compound, symmetry, system, functional, remark, result
monoclinic HfO2, -, "Ir_i, M_tot = 1 μ_B at q = 0, M_tot = 0 μ_B at q = -1, metastable state at q = 0", DD-r2SCAN, one charge is never the lowest (negative U); such values missed their lab check, emission width at 0 K (electron capture at charge 0) 0.52 eV
HfZrO4, Pc, "vacancy of O, on the O site with 2 Hf + 2 Zr neighbours at a mean 2.19 Å, net spin 1 μB at charge -1 and 0 μB at charge -2", DD-r2SCAN, the host also self-traps holes; such values missed their lab check, emission width at 0 K (hole capture at charge -2) 0.48 eV
wurtzite AlN, -, "Sn_Al, overall spin moment 0 μB when the defect charge is +1, 1 μB when it is 0", DD-r2SCAN, one charge is never the lowest (negative U); such values missed their lab check, emission width at 0 K (hole capture at charge 0) 0.59 eV
β-Si3N4, P63/m, "interstitial N, net spin 1 μB at charge 0 and 0 μB at charge -1, in a metastable form at charge 0", DFT-HSE06, such values missed their lab check, emission width at 0 K (electron capture at charge 0) 0.68 eV
4H-SiC, P63mc, "Be on C's site, on the quasi-cubic site of C, net spin 2 μB at charge 0 and 1 μB at charge -1", DFT-r2SCAN, the same atoms are lower as another defect; the spin is unsure; such values missed their lab check, emission width at 0 K (electron capture at charge 0) 0.38 eV; emission width at 0 K (hole capture at charge -1) 0.38 eV
wurtzite ZnO, P63mc, "vacancy of O next to interstitial H, net spin 1 μB at charge +2 and 0 μB at charge +1, in a metastable form at charge +1", HISS, one charge is never the lowest (negative U); the pair isn't bound at some charges; such values missed their lab check, emission width at 0 K (electron capture at charge +2) 0.38 eV
CuAu-type In0.5Ga0.5As, -, "In_As, overall spin moment 1 μB when the defect charge is +1, 0 μB when it is 0", HISS, such values missed their lab check, emission width at 0 K (electron capture at charge +1) 0.12 eV
molybdenite (MoS2), "P63/mmc, no. 194", "V_Mo, overall spin moment 0 μB when the defect charge is 0, 1 μB when it is -1", DD-r2SCAN, the spin is unsure; may be a broken-symmetry spin state; such values missed their lab check, emission width at 0 K (electron capture at charge 0) 0.06 eV; emission width at 0 K (hole capture at charge -1) 0.05 eV
Si2N2O, "Cmc21, no. 36", "V_Si, M_tot = 0 μ_B at q = 0, M_tot = 1 μ_B at q = -1, metastable state at q = -1", HISS, one charge is never the lowest (negative U); such values missed their lab check, emission width at 0 K (electron capture at charge 0) 0.76 eV; emission width at 0 K (hole capture at charge -1) 0.75 eV
monoclinic Ga2O3, -, "As_O, 4-fold Ga-coordinated O site, mean distance 2.01 Å, total magnetic moment 0 μB for q = +5 and 1 μB for q = +4", HISS, it has rearranged away from the named sites; the same atoms are lower as another defect; one charge is never the lowest (negative U); an unsure charge correction; the host also self-traps holes; such values missed their lab check, emission width at 0 K (hole capture at charge +4) 0.58 eV
wurtzite GaN, "P63mc, no. 186", "Mo_i, overall spin moment 3 μB when the defect charge is +3, 2 μB when it is +2", DD-r2SCAN, such values missed their lab check, emission width at 0 K (electron capture at charge +3) 0.41 eV; emission width at 0 K (hole capture at charge +2) 0.42 eV
alpha-quartz SiO2, -, "Pd_Si, M_tot = 2 μ_B at q = 0, M_tot = 1 μ_B at q = -1, metastable state at q = -1", HISS, the spin is unsure; a lower state was found; such values missed their lab check, emission width at 0 K (electron capture at charge 0) 0.58 eV; emission width at 0 K (hole capture at charge -1) 0.58 eV
sapphire (Al2O3), -, "V_O, overall spin moment 1 μB when the defect charge is +1, 0 μB when it is 0", DFT-r2SCAN, such values missed their lab check, emission width at 0 K (electron capture at charge +1) 0.75 eV; emission width at 0 K (hole capture at charge 0) 0.78 eV
monoclinic ZrO2, "P21/c, no. 14", "Re_Zr, M_tot = 0 μ_B at q = -3, M_tot = 1 μ_B at q = -4, metastable state at q = -3", DD-r2SCAN, one charge is never the lowest (negative U); a lower electronic state was found; the host also self-traps holes; such values missed their lab check, emission width at 0 K (hole capture at charge -4) 0.50 eV
diamond cubic Si, -, "C_i-Ga_Si, M_tot = 1 μ_B at q = 0, M_tot = 0 μ_B at q = -1, metastable state at q = 0", DFT-r2SCAN, such values missed their lab check, emission width at 0 K (electron capture at charge 0) 0.11 eV; emission width at 0 K (hole capture at charge -1) 0.11 eV
InGaZnO4, "P2/m, no. 10", "V_In-Li_Zn, ordered cation arrangement, at the In site with 6 O nearest neighbours, mean distance 2.19 Å, net magnetization 2 μB in charge state 0 and 1 μB in charge state -1", DD-r2SCAN, the same atoms are lower as another defect; such values missed their lab check, emission width at 0 K (electron capture at charge 0) 0.52 eV